DFT results

According to GGA-PBEsol, ordered NbAs$_{0.5}$P$_{0.5}$(010) [#44] (d$_{slab}$ = 5.1 Å) has a work function Φ of 4.46 eV. Experimentally, In (tetragonal, In type, I4/mmm) has a work function of 4.08 eV. At the r²SCAN level, In(001) [#220] (d$_{slab}$ = 5.6 Å) (remark: doubtful) shows a work function Φ of 3.98 eV. At the r²SCAN level, hexagonal NiSb(10-10) (d$_{slab}$ = 6.8 Å) shows a work function Φ of 4.77 eV. According to GGA-PBEsol, a (010)-oriented slab of FeSb$_{2}$ (thickness ~13 Å, Sn replacing the outermost Sb atoms) (remark: doubtful) has a work function Φ of 4.08 eV.